{"compound": "K2SeCl4I2", "space_group": "I4/mmm", "method": "HSE", "remark": "doubtful: it includes the strain energy of another functional's geometry", "E_f [eV per atom]": -0.97}
{"compound": "Ni4In2SnSb", "space_group": "Pm", "method": "MACE-MPA-0 (machine-learned potential)", "E_f [eV per atom]": -0.15}
{"compound": "Bi4S3Te3", "space_group": "Cm", "system": "-3% biaxial strain in the (0001) plane", "method": "PET-OMat-S+D3(BJ) (machine-learned potential)", "strain energy [meV atom⁻¹]": 11.04, "average in-plane stress (tensile positive) [GPa]": -1.950}
{"compound": "MoWTiSe6", "space_group": "P3m1", "method": "r²SCAN+rVV10", "calculated density [g/cm3]": 7.012, "nearest-neighbor distance averaged over all atoms [angstrom]": 2.538, "unit cell dimension a [angstrom]": 3.360, "lattice parameter c [angstrom]": 19.41, "average distance from the Ti site to its 6 nearest neighbors [angstrom]": 2.535}